Computed values

LaVO4 (space group P4/nbm) by r2SCAN shifted to the HSE06 gap → direct optical absorption onset E_onset at 1 μm⁻¹ 4.37 eV, theoretical absorption onset energy minus bandgap 0.32 eV, direct optical absorption onset E_onset at 10 μm⁻¹ 4.78 eV, direct absorption coefficient at 589 nm 0.00 per μm, limiting efficiency of a 0.5-micrometre-thick solar cell based on the direct absorption spectrum 0.0 %
CrPa(AsO4)2 (space group Cm) by r2SCAN+U → theoretical band gap including spin-orbit coupling 0.00 eV
Rb3AgI2 (space group I4/mmm) by r2SCAN+rVV10 → splitting of the top two valence bands 1.95 eV
Zr2AuZn6 (space group P-3m1) by DFT-r2SCAN → ΔHf -0.3 eV/atom
CaYPt (space group C2/m) by DFT-r2SCAN → theoretical band gap including spin-orbit coupling 0.00 eV
ScIr6Si4 (space group P-6m2) by DFT-r2SCAN → C11 420 GPa, C12 184 GPa, C13 197 GPa, C33 389 GPa, C44 104 GPa
BiCuTeO6 (space group Pc) by DFT-r2SCAN → total DOS at the Fermi energy calculated with SOC 0.09 per eV per atom
Fe2NbGa (space group P4/mmm) by DFT-r2SCAN → ħω_p 2.49 eV, √⟨v_F²⟩ 3.02 ×10⁵ m/s, bulk resistivity × electron mean free path 27.3 ×10⁻¹⁶ Ω m², min. plasma freq. 2.17 eV, maximum plasma frequency 3.03 eV, resistivity–mean free path product along the best axis 21.3 ×10⁻¹⁶ Ω m²
AuInCr4S8 (space group F-43m) by DFT-r2SCAN → magnetic moment 0.9 μB/atom
HfZrNi (space group Fmmm) by DFT-r2SCAN → (ρλ)_max (worst transport axis) 21.3 ×10⁻¹⁶ Ω m²
Y6In5Sn (space group Immm) by DFT-r2SCAN → CIELAB lightness L* 82, a* (CIELAB colour) 0.00, yellowness (b*) -1, CIELAB chroma C* 1
Ag2RhBr6 (space group P-31m) by r2SCAN+rVV10 → density of states at the Fermi energy 0.84 per eV per atom